Crystal  Case  Method  Remark  Initial-state Zn 1s core-level binding energy shift relative to the Zn average in the defect-free film [eV]  Initial-state Zn 1s core-level binding energy shift relative to the same atom in the defect-free structure [eV]
amorphous form of InGaZnO4  Zn atom (bonded to 5 O; 2.23 Å from the defect) at interstitial H (charge +1; as a hydroxyl; nearest metals Zn at 2.2 Å, Ga at 2.4 Å, In at 2.7 Å, Ga at 2.8 Å and In at 2.9 Å)  DFT-r2SCAN  not checked against measurements; a learned potential made the glass; without the cell's charged background, about 0.2 eV higher per unit of positive charge; with the core hole its sign may differ  -0.37  0.08